First-principles data

At the LDA level, monoclinic Sn6TeS8 in Cm (remark: doubtful: it includes the strain energy of another functional's geometry) shows an alloy formation enthalpy from the R-3m parent compounds Sn2Te3 and Sn2S3 of 2.035 meV per atom.